Calculated properties

When KBiCu2F8 (I422) is calculated with r²SCAN shifted to the HSE06 gap, the static refractive index n(0) is 1.58, the clamped-ion dielectric permittivity ε(∞) is 2.50, the index of refraction n for 589 nm light is 1.60, the long-wavelength refractive-index anisotropy is 0.031, the optical anisotropy Δn (589 nm) is 0.035 and the V$_{d}$ is 49. We ran r²SCAN+rVV10 shifted to the HSE06 gap on GdTmH$_{2}$Cl$_{4}$ (#187) and found that its static refractive index n(0) is 1.91, its clamped-ion dielectric permittivity ε(∞) is 3.65, its index of refraction n for 589 nm light is 1.94, its long-wavelength refractive-index anisotropy is 0.103, its optical anisotropy Δn (589 nm) is 0.113 and its V$_{d}$ is 40. When nickel(II) metavanadate (#12) is calculated with r²SCAN+U shifted to the HSE06 gap, the static refractive index n(0) is 2.34, the clamped-ion dielectric permittivity ε(∞) is 5.46, the index of refraction n for 589 nm light is 2.45, the long-wavelength refractive-index anisotropy is 0.256, the optical anisotropy Δn (589 nm) is 0.300 and the V$_{d}$ is 16. When caesium hydrogen sulfate (#14) is calculated with r²SCAN shifted to the HSE06 gap, the static refractive index n(0) is 1.54, the clamped-ion dielectric permittivity ε(∞) is 2.37, the index of refraction n for 589 nm light is 1.55, the long-wavelength refractive-index anisotropy is 0.035, the optical anisotropy Δn (589 nm) is 0.036 and the V$_{d}$ is 81. We ran r²SCAN shifted to the HSE06 gap on EuInGe$_{2}$O$_{7}$ (#5) and found that its static refractive index n(0) is 1.76, its clamped-ion dielectric permittivity ε(∞) is 3.10, its index of refraction n for 589 nm light is 1.79, its long-wavelength refractive-index anisotropy is 0.055, its optical anisotropy Δn (589 nm) is 0.060 and its V$_{d}$ is 37. When In$_{2}$Ti$_{6}$Si$_{2}$O(PO$_{4}$)$_{12}$ (#148) is calculated with r²SCAN shifted to the HSE06 gap, the static refractive index n(0) is 1.74, the clamped-ion dielectric permittivity ε(∞) is 3.03, the index of refraction n for 589 nm light is 1.78, the long-wavelength refractive-index anisotropy is 0.011, the optical anisotropy Δn (589 nm) is 0.015 and the V$_{d}$ is 28. When CuCrF$_{5}$ (#15) is calculated with r²SCAN+U shifted to the HSE06 gap, the static refractive index n(0) is 1.56, the clamped-ion dielectric permittivity ε(∞) is 2.43, the index of refraction n for 589 nm light is 1.58, the long-wavelength refractive-index anisotropy is 0.062, the optical anisotropy Δn (589 nm) is 0.069 and the V$_{d}$ is 42. We ran r²SCAN shifted to the HSE06 gap on RbTlMo$_{2}$O$_{8}$ (#164) and found that its static refractive index n(0) is 1.84, its clamped-ion dielectric permittivity ε(∞) is 3.37, its index of refraction n for 589 nm light is 1.88, its long-wavelength refractive-index anisotropy is 0.030, its optical anisotropy Δn (589 nm) is 0.030 and its V$_{d}$ is 28. When Nb$_{2}$Co$_{2}$AlSb (#122) is calculated with r²SCAN shifted to the HSE06 gap, the static refractive index n(0) is 4.50, the clamped-ion dielectric permittivity ε(∞) is 20.3, the index of refraction n for 589 nm light is 6.26, the long-wavelength refractive-index anisotropy is 0.011, the optical anisotropy Δn (589 nm) is 0.017 and the threshold energy for direct absorption of 1 per micrometer is 1.49 eV. When CdHF$_{3}$ (#14) is calculated with r²SCAN shifted to the HSE06 gap, the static refractive index n(0) is 1.52, the clamped-ion dielectric permittivity ε(∞) is 2.31, the index of refraction n for 589 nm light is 1.53, the long-wavelength refractive-index anisotropy is 0.069, the optical anisotropy Δn (589 nm) is 0.071 and the V$_{d}$ is 78. We ran r²SCAN shifted to the HSE06 gap on La$_{2}$H$_{4}$Se (#166) and found that its static refractive index n(0) is 2.48, its clamped-ion dielectric permittivity ε(∞) is 6.15, its index of refraction n for 589 nm light is 2.64, its long-wavelength refractive-index anisotropy is 0.049, its optical anisotropy Δn (589 nm) is 0.060 and its V$_{d}$ is 12. When double perovskite Sr$_{2}$NdSbO$_{6}$ is calculated with r²SCAN shifted to the HSE06 gap, the static refractive index n(0) is 1.88, the clamped-ion dielectric permittivity ε(∞) is 3.54, the index of refraction n for 589 nm light is 1.91, the long-wavelength refractive-index anisotropy is 0.013, the optical anisotropy Δn (589 nm) is 0.014 and the V$_{d}$ is 45. We ran r²SCAN+U shifted to the HSE06 gap on iron(II) pyroborate (#2) and found that its static refractive index n(0) is 1.78, its clamped-ion dielectric permittivity ε(∞) is 3.18, its index of refraction n for 589 nm light is 1.81, its long-wavelength refractive-index anisotropy is 0.093, its optical anisotropy Δn (589 nm) is 0.097 and its V$_{d}$ is 43. We ran r²SCAN shifted to the HSE06 gap on CsSn (I41/acd) and found that its static refractive index n(0) is 2.99, its clamped-ion dielectric permittivity ε(∞) is 8.94, its index of refraction n for 589 nm light is 3.92, its long-wavelength refractive-index anisotropy is 0.007, its optical anisotropy Δn (589 nm) is 0.063 and its threshold energy for direct absorption of 1 per micrometer is 1.30 eV. When RbSbOSe (#9) is calculated with r²SCAN+rVV10 shifted to the HSE06 gap, the static refractive index n(0) is 2.19, the clamped-ion dielectric permittivity ε(∞) is 4.77, the index of refraction n for 589 nm light is 2.34, the long-wavelength refractive-index anisotropy is 0.230, the optical anisotropy Δn (589 nm) is 0.326 and the V$_{d}$ is 8.7. When Sr$_{3}$Cu$_{3}$(PO$_{4}$)$_{4}$ (#14) is calculated with r²SCAN shifted to the HSE06 gap, the static refractive index n(0) is 1.67, the clamped-ion dielectric permittivity ε(∞) is 2.80, the index of refraction n for 589 nm light is 1.70, the long-wavelength refractive-index anisotropy is 0.081, the optical anisotropy Δn (589 nm) is 0.093 and the V$_{d}$ is 36. When Tl$_{4}$HoEr$_{3}$S$_{8}$ (#166) is calculated with r²SCAN+rVV10 shifted to the HSE06 gap, the static refractive index n(0) is 2.59, the clamped-ion dielectric permittivity ε(∞) is 6.69, the index of refraction n for 589 nm light is 2.76, the long-wavelength refractive-index anisotropy is 0.090, the optical anisotropy Δn (589 nm) is 0.111 and the threshold energy for direct absorption of 1 per micrometer is 3.33 eV. We ran r²SCAN shifted to the HSE06 gap on AgAlCr4S8 (F-43m) and found that its static refractive index n(0) is 2.83, its clamped-ion dielectric permittivity ε(∞) is 8.01, its index of refraction n for 589 nm light is 3.22, its threshold energy for direct absorption of 1 per micrometer is 2.39 eV, its theoretical absorption onset relative to the band gap is 0.04 eV and its threshold energy for direct absorption of 10 per micrometer is 2.70 eV. We ran r²SCAN shifted to the HSE06 gap on Rb4ZnH6 (Cm) and found that its static refractive index n(0) is 1.64, its clamped-ion dielectric permittivity ε(∞) is 2.69, its index of refraction n for 589 nm light is 1.69, its long-wavelength refractive-index anisotropy is 0.020, its optical anisotropy Δn (589 nm) is 0.027 and its V$_{d}$ is 19. When KMgScS$_{3}$ (#11) is calculated with r²SCAN+rVV10 shifted to the HSE06 gap, the static refractive index n(0) is 2.11, the clamped-ion dielectric permittivity ε(∞) is 4.46, the index of refraction n for 589 nm light is 2.21, the long-wavelength refractive-index anisotropy is 0.122, the optical anisotropy Δn (589 nm) is 0.154 and the V$_{d}$ is 15. We ran r²SCAN+rVV10 shifted to the HSE06 gap on TlAg$_{2}$InBr$_{6}$ (#146) and found that its static refractive index n(0) is 2.11, its clamped-ion dielectric permittivity ε(∞) is 4.44, its index of refraction n for 589 nm light is 2.20, its long-wavelength refractive-index anisotropy is 0.004, its optical anisotropy Δn (589 nm) is 0.009 and its V$_{d}$ is 13. We ran r²SCAN+rVV10 shifted to the HSE06 gap on Sr$_{4}$PS$_{2}$Cl (#139) and found that its static refractive index n(0) is 2.22, its clamped-ion dielectric permittivity ε(∞) is 4.91, its index of refraction n for 589 nm light is 2.50, its long-wavelength refractive-index anisotropy is 0.030, its optical anisotropy Δn (589 nm) is 0.115 and its threshold energy for direct absorption of 1 per micrometer is 2.03 eV. When Ca4O3F2 (C2/m) is calculated with r²SCAN shifted to the HSE06 gap, the static refractive index n(0) is 1.66, the clamped-ion dielectric permittivity ε(∞) is 2.77, the index of refraction n for 589 nm light is 1.68, the long-wavelength refractive-index anisotropy is 0.026, the optical anisotropy Δn (589 nm) is 0.027 and the V$_{d}$ is 45. When BeSnF4 (P21/m) is calculated with r²SCAN+rVV10 shifted to the HSE06 gap, the static refractive index n(0) is 1.63, the clamped-ion dielectric permittivity ε(∞) is 2.64, the index of refraction n for 589 nm light is 1.65, the long-wavelength refractive-index anisotropy is 0.047, the optical anisotropy Δn (589 nm) is 0.054 and the V$_{d}$ is 34. We ran r²SCAN+rVV10 shifted to the HSE06 gap on C$_{22}$H$_{30}$CdCl$_{2}$N$_{10}$O$_{6}$S$_{2}$ (#2) and found that its static refractive index n(0) is 1.89, its clamped-ion dielectric permittivity ε(∞) is 3.56, its index of refraction n for 589 nm light is 2.06, its long-wavelength refractive-index anisotropy is 0.596, its optical anisotropy Δn (589 nm) is 0.931 and its threshold energy for direct absorption of 1 per micrometer is 2.79 eV. When TbYH$_{2}$I$_{4}$ (#187) is calculated with r²SCAN+rVV10 shifted to the HSE06 gap, the static refractive index n(0) is 2.31, the clamped-ion dielectric permittivity ε(∞) is 5.32, the index of refraction n for 589 nm light is 2.41, the long-wavelength refractive-index anisotropy is 0.022, the optical anisotropy Δn (589 nm) is 0.036 and the V$_{d}$ is 17. We ran r²SCAN+rVV10 shifted to the HSE06 gap on RbAlUS$_{4}$ (#2) and found that its static refractive index n(0) is 2.17, its clamped-ion dielectric permittivity ε(∞) is 4.71, its index of refraction n for 589 nm light is 2.30, its long-wavelength refractive-index anisotropy is 0.139, its optical anisotropy Δn (589 nm) is 0.216 and its threshold energy for direct absorption of 1 per micrometer is 2.34 eV. We ran r²SCAN+U+rVV10 shifted to the HSE06 gap on CdMn$_{3}$Cl$_{8}$ (#166) and found that its static refractive index n(0) is 1.82, its clamped-ion dielectric permittivity ε(∞) is 3.32, its index of refraction n for 589 nm light is 1.85, its long-wavelength refractive-index anisotropy is 0.047, its optical anisotropy Δn (589 nm) is 0.051 and its V$_{d}$ is 40. When LaRhTeO$_{6}$ (#163) is calculated with r²SCAN shifted to the HSE06 gap, the static refractive index n(0) is 2.05, the clamped-ion dielectric permittivity ε(∞) is 4.20, the index of refraction n for 589 nm light is 2.10, the long-wavelength refractive-index anisotropy is 0.118, the optical anisotropy Δn (589 nm) is 0.137 and the V$_{d}$ is 29. We ran r²SCAN+U shifted to the HSE06 gap on KCe$_{2}$Cl$_{6}$ (#15) and found that its static refractive index n(0) is 1.94, its clamped-ion dielectric permittivity ε(∞) is 3.76, its index of refraction n for 589 nm light is 1.45, its long-wavelength refractive-index anisotropy is 0.674, its optical anisotropy Δn (589 nm) is 0.712 and its threshold energy for direct absorption of 1 per micrometer is 1.26 eV. When Ba$_{2}$LaAlS$_{5}$ (#36) is calculated with r²SCAN+rVV10 shifted to the HSE06 gap, the static refractive index n(0) is 2.22, the clamped-ion dielectric permittivity ε(∞) is 4.95, the index of refraction n for 589 nm light is 2.32, the long-wavelength refractive-index anisotropy is 0.044, the optical anisotropy Δn (589 nm) is 0.050 and the V$_{d}$ is 17. When Y$_{3}$BiS$_{6}$ (#148) is calculated with r²SCAN+rVV10 shifted to the HSE06 gap, the static refractive index n(0) is 2.55, the clamped-ion dielectric permittivity ε(∞) is 6.53, the index of refraction n for 589 nm light is 2.76, the long-wavelength refractive-index anisotropy is 0.040, the optical anisotropy Δn (589 nm) is 0.051 and the V$_{d}$ is 9.4.